Simulation summary

HfRh3 in Pm-3m, -1.2% biaxial strain in the (001) plane
functional: SevenNet-l3i5 (machine-learned potential)
E_strained − E_unstrained: 3.303 meV per atom
average in-plane normal stress (+ tensile, − compressive): -2.923 GPa